First-principles data

Q: What does LDA (VWN) give for FeRhAu [P4/nmm, #129]?
A: The magnetization M is 0.9 μB per atom.

Q: What does BEEF-vdW give for Fe3Pt [P2/m] (on the lattice of Fe3Ni)?
A: The magnetization M is 2.1 μB per atom.
When unstrained Fe3Pt (Cu3Au (L1_2) type, ordered, Pm-3m) is measured, the saturation moment per atom is 2.2 μB (extrapolated to 0 K, magnetization).

Q: What does rev-vdW-DF2 give for VPt2S4Te2 [C2/m, #12]?
A: The magnetization M is 0.1 μB per atom.

Q: What does r2SCAN meta-GGA give for FeNi7B4 [Cmm2] (+3% shear strain between [001] and [010])?
A: The magnetization M is 0.2 μB per atom.

Q: What does PBEsol+SOC give for Li4CoSn2S7 [C2, #5]?
A: The magnetization M is 0.2 μB per atom.

Q: What does BEEF-vdW give for NbFe2Co8 [C2/m] (+5.4% shear strain between [010] and [100])?
A: The magnetization M is 1.3 μB per atom.

Q: What does HSE06 hybrid DFT give for MnPtCo4 [Cmmm]?
A: The magnetization M is 2.1 μB per atom.

Task: estimate the PBEsol+SOC result for Co5CuAl4 [P4/mmm] (on the lattice of Ir5CuAl4).
Answer: magnetization M 0.1 μB per atom

Task: estimate the GGA-PBEsol result for Ti2Cu3 [P4/nmm, #129] (under biaxial strain of +3.6% in the (001) plane).
Answer: magnetization M 0.1 μB per atom

Task: estimate the GGA-PBEsol result for Cu2FeSnS4 (CFTS) [I-42m, #121] (remark: not the ground state).
Answer: magnetization M 0.5 μB per atom

Q: What does r2SCAN meta-GGA give for Sc3Zr3MnSb2 [P-62m, #189]?
A: The magnetization M is 0.2 μB per atom.

Q: What does r2SCAN+rVV10 give for NiVO4 [C2/m] (+3% uniaxial strain along [010], other dimensions held)?
A: The magnetization M is 0.2 μB per atom.

Task: estimate the HSE06 hybrid DFT result for MgVF6 [Cm].
Answer: magnetization M 0.1 μB per atom

Q: What does r2SCAN meta-GGA give for Sr3ZrFeRuO9 [P3m1, #156] (remark: doubtful)?
A: The magnetization M is 0.3 μB per atom.

Task: estimate the DFT-LDA result for CrRh3 [Pm-3m, #221] (under biaxial strain of -1% in the (001) plane).
Answer: magnetization M 0.3 μB per atom

Q: What does GGA-PBEsol give for Zn3PrBi2 [P-3m1, #164]?
A: The magnetization M is 0.4 μB per atom.

Q: What does SOGGA11 give for FePt3Pd12 [P4/mmm, #123] (pressure: 10 GPa)?
A: The magnetization M is 0.3 μB per atom.

Q: What does LAK give for TiVO4 [I-4m2, #119] (+1.5% (001) biaxial strain, out-of-plane dimension fixed)?
A: The magnetization M is 0.2 μB per atom.

Q: What does DFT-LDA give for Pt5NiSb [P4/mmm, #123]?
A: The magnetization M is 0.0 μB per atom.

Q: What does GGA-PBEsol give for CoGaGe [P4/nmm, #129] (+2.4% (001) biaxial strain, out-of-plane dimension fixed)?
A: The magnetization M is 0.2 μB per atom.

Task: estimate the r2SCAN meta-GGA result for MnFe2Ni8 [C2/m, #12] (+3.6% strain applied along the [100] axis).
Answer: magnetization M 1.3 μB per atom

Q: What does r2SCAN+rVV10 give for H4MnO2F2 [C2/m, #12] (cell parameters taken from H4CuO2F2)?
A: The magnetization M is 0.6 μB per atom.

Q: What does DFT-LDA give for MnPtPdSn [F-43m, #216] (pressure: 4 GPa)?
A: The magnetization M is 1.0 μB per atom.

Q: What does HSE06 hybrid DFT give for IrAl2BiO8 [Cmmm, #65] (cell parameters taken from IrIn2BiO8)?
A: The magnetization M is 0.2 μB per atom.

Q: What does DFT-LDA give for Co [Fm-3m] (-3% uniaxial strain along [001])?
A: The magnetization M is 1.5 μB per atom.
In experiments on unstrained Co (fcc, Fm-3m), the saturation moment per atom is 1.7 μB (approximate value).

Task: estimate the DFT-LDA result for Fe2Ga2Te5 [P-3m1, #164] (remark: not the ground state).
Answer: magnetization M 0.3 μB per atom

Task: estimate the SCAN result for pyrolusite (manganese dioxide).
Answer: magnetization M 0.0 μB per atom

Task: estimate the HSE06 hybrid DFT result for VTe2 [P63mc].
Answer: magnetization M 0.5 μB per atom

Task: estimate the MS-PBEl result for Ni2Mo3O8 [P6_3mc, #186] (remark: doubtful: a label or description may not fit the structure that was computed).
Answer: magnetization M 0.3 μB per atom

Task: estimate the r2SCAN meta-GGA result for RhAgP2O8 [C2/m, #12] (remark: doubtful).
Answer: magnetization M 0.1 μB per atom

Q: What does HSE06 hybrid DFT give for Co2IrNi [P4/mmm, #123]?
A: The magnetization M is 1.5 μB per atom.

Task: estimate the PBE+U result for Li2FeGaF7 [Imma].
Answer: magnetization M 0.0 μB per atom